DFT results

- TeOF2 in P21: r2SCAN+rVV10 gap slope with pressure -46.8 meV/GPa, calculated gap slope with log volume 1.37 eV, calculated least direct gap slope with log volume 1.37 eV, hydrostatic bulk modulus 29.2 GPa
- cubic Rb3Bi: r2SCAN+rVV10 gap slope with pressure 201 meV/GPa, calculated gap slope with log volume -2.52 eV, calculated least direct gap slope with log volume -3.43 eV, hydrostatic bulk modulus 12.5 GPa